Computed values

DD-r2SCAN + one-dimensional multiphonon theory with HSE06 coupling predicts that a substitutional Au dopant paired with a substitutional Ga dopant in diamond cubic Si (Fd-3m, No. 227) (net spin 1 μB at charge +1 and 2 μB at charge 0) (remark: the spin is unsure; from an extrapolated curve; such values missed their lab check badly, and real capture can be far faster) has a direct multiphonon capture cross-section at 300 K (hole capture at charge 0) of 4.5e-15 cm². PBEsol ΔSCF on r2SCAN+rVV10 geometries predicts that an F atom (bonded to Ti of the surface; one of 3 alike) of reacted ClF3 (split into Cl (on Ti) and 3 × F (on Ti)) on bare TiSi2 (001) substrate (C54 phase) (coverage 0.64 per nm²) (remark: not checked against measurements; the thin slab distorts; the surface is metastable, as it has a lower form; other products may be lower) has a core-level F 1s binding-energy shift (relative to F bonded to Cl in gaseous ClF3, a mean over 3 such atoms, after adding the adsorbate-free surface's work function) of -5.57 eV. rev-vdW-DF2 predicts that *AlHI → *AlH + *I on Ni2Al3(10-11) (Al-terminated) (remark: this method puts whole depositions too far uphill) has a reaction energy (each species adsorbed separately) of -0.48 eV. r2SCAN ΔSCF on r2SCAN+rVV10 geometries gives a Cl atom (bonded to Si, and to Al of the surface; Cl-Si 2.34 Å, Cl-surface Al 2.33 Å; one of 2 alike) of intact adsorbed SiCl4 on (0001) surface of AlN with three fluorine atoms for every four outermost aluminum atoms (coverage 1.00 per nm²) (remark: not checked against measurements; the slab has an unscreened polarization field; at best metastable, as a reacted form is lower; a bond of the surface opens) a core-level Cl 2p3/2 binding-energy shift (relative to Cl bonded to Si in gaseous SiCl4) of -0.68 eV, an initial-state part of the Cl 2p3/2 shift (relative to Cl bonded to Si in gaseous SiCl4) of 0.88 eV and a final-state (screening) part of the Cl 2p3/2 shift (relative to Cl bonded to Si in gaseous SiCl4) of -1.56 eV. HSE06 gives Si-site Ag in α-quartz SiO2 (P3221, No. 154) (charge +1, spin 1, about C1 symmetry, nucleus: O with 2 Si at 1.60 to 1.62 Å, 2.54 Å from the atom with the most spin) (remark: a lower, rearranged state exists; may be spin-contaminated) an isotropic ¹⁷O hyperfine coupling a of -1.35 MHz, an axial ¹⁷O hyperfine coupling b (A∥ = a + 2b) of -6.84 MHz, a quadrupole coupling eQVzz/h of ¹⁷O of -5.07 MHz, a field-gradient asymmetry η of 0.62, a net spin on the atom (in its Voronoi cell) of 0.072 electrons and a net s spin on the atom (in its PAW sphere) of 0.001 electrons. ωB97X-V predicts that the transition state of the gas-phase abstraction Ru(CH2CHCHCH2)(PhEt) + O → Ru(cyclo[C(CH2CH2)CHCHCHCHCH])(CH2CHCHCH2) + OH (triplet path; PhEt: ethylbenzene) has a magnitude of the imaginary frequency of 1886 cm-1, a Ru-O distance (additional bond between the two reactants) of 1.90 Å, a Ru-O Mayer bond order (additional bond between the two reactants) of 0.85, a total Hirshfeld charge on the first reactant's atoms of 0.39 e and a net spin population on the first reactant's atoms of 1.59. HSE06 on r2SCAN geometries gives GaAlAs2 (P-4m2) with Mg on 6.25% of the Ga sites (6.8×10²⁰ cm⁻³) (ordered alloy, periodic array of neutral dopants, at the undoped r2SCAN lattice, no spin-orbit coupling) (remark: this method missed its lab check) a calculated change in the band gap on doping (between the host-like band edges) of -0.005 eV. HSE06 (partly with r2SCAN force constants) + T-matrix and Boltzmann transport predicts that a substitutional Ir dopant in diamond-cubic Ge (neutral, 1 unpaired electron, 1e20 defects/cm³) (remark: the same calculation in r2SCAN missed its lab check; leaves out scattering by the defect's spin or reorientation; from a small supercell, whose images affect the defect strongly) has a lattice thermal conductivity at 300 K (free paths limited by boundaries to 20 nm) of 6.42 W/(m K), a lattice thermal conductivity at 300 K (free paths limited by boundaries to 100 nm) of 11.3 W/(m K) and a lattice thermal conductivity at 300 K (free paths limited by boundaries to 1000 nm) of 16.9 W/(m K).